{"compound": "interstitial C near the interface of nitrided SiO2 on the polar faces of 4H-SiC", "system": "1.2 Å into the amorphous SiO2 from interface 1, the Si face, (0001), of 4H-SiC against nitrided SiO2, bonded to 1 C + 1 H at charge +2, bonded to 1 C + 1 H + 2 Si at charge -2", "method": "r²SCAN", "remark": "one site in one model; shallow levels aren't counted; the defect moves or rebonds away from this site", "most stable defect charge state at the valence-band edge of 4H-SiC [e]": 2, "defect charge state with the Fermi level at the conduction band edge of 4H-SiC [e]": 0.00}